First-principles data

amorphous InGaZnO4 (cooled at 3 K/ps), 24 Zn atoms, defect-free, quenched sample 5 by LAK on r2SCAN geometries (remark: such values missed their lab check; a learned potential made the glass) => avg. ⁶⁷Zn QCC magnitude (C_Q, all sites) 22.2 MHz, site-averaged magnitude of the ⁶⁷Zn NMR quadrupolar coupling C_Q (15 sites with 4 O in the first coordination shell) 23.4 MHz, site-averaged magnitude of the ⁶⁷Zn NMR quadrupolar coupling C_Q (9 sites with 5 O in the first coordination shell) 20.4 MHz
amorphous 3:1:1 indium-gallium-zinc oxide, 14 Zn atoms, defect-free, quenched sample 2 by r2SCAN (remark: such values missed their lab check; a learned potential made the glass) => avg. ⁶⁷Zn QCC magnitude (C_Q, all sites) 19.9 MHz, site-averaged magnitude of the ⁶⁷Zn NMR quadrupolar coupling C_Q (9 sites with 4 O in the first coordination shell) 19.9 MHz, site-averaged magnitude of the ⁶⁷Zn NMR quadrupolar coupling C_Q (5 sites with 5 O in the first coordination shell) 19.8 MHz